Ti4N3 (space group R-3m); PBEsol; cell volume per atom 10.5 Å³/atom
ZnCoLa (space group P6̄2m, hexagonal); SevenNet-l3i5 (machine-learned potential); cell volume per atom 19.6 Å³/atom
ordered In₂Se₀.₂₅S₀.₇₅ (space group Cm, monoclinic); HSE06; cell volume per atom 25.5 Å³/atom
Zn₂HgS₂Se (space group R3m, rhombohedral); r2SCAN; cell volume per atom 22.5 Å³/atom
ordered Pt₂AgSe₁.₅S₁.₅ (space group P3m1, trigonal); r2SCAN; cell volume per atom 19.8 Å³/atom
CdPb₄TeS₄ (space group Immm, orthorhombic); PBEsol; cell volume per atom 25.9 Å³/atom
Ga₂Rh₂Sr (space group Fddd, orthorhombic); PET-OMat-S (machine-learned potential); cell volume per atom 21.0 Å³/atom
MoGeSi (space group Fmm2, orthorhombic); r2SCAN; cell volume per atom 14.2 Å³/atom
GaAgMg₂Se₄ (space group I4̄2m, tetragonal); PBEsol; cell volume per atom 25.2 Å³/atom
ordered LiBa₀.₅Sr₀.₅Bi (space group P3̄m1, trigonal); r2SCAN; cell volume per atom 31.5 Å³/atom
AlGa₄Fe (space group I4/mcm, tetragonal); PBEsol; cell volume per atom 15.5 Å³/atom
ordered LiIn₂BiSe₀.₅S₁.₅ (space group C2, monoclinic); PBEsol; cell volume per atom 27.3 Å³/atom
Ca4BiTe2Br (space group Cccm); r2SCAN; cell volume per atom 32.4 Å³/atom
NiSn4 (space group P4/nbm); MACE-MPA-0 (machine-learned potential); cell volume per atom 23.4 Å³/atom
Cu₂MgSiS₂Se₂ (space group Fmm2, orthorhombic); PBEsol; cell volume per atom 19.8 Å³/atom
TlLi₂Cl₃ (space group Immm, orthorhombic); r2SCAN+SOC; cell volume per atom 22.4 Å³/atom